Computed values

| formula | symmetry | method | mean electron effective mass [m_e] |
|---|---|---|---|
| trigonal ordered GaTe₀.₅Se₀.₂₅S₀.₂₅ | P3m1, No. 156 | PBE+D3(BJ) | 0.14 |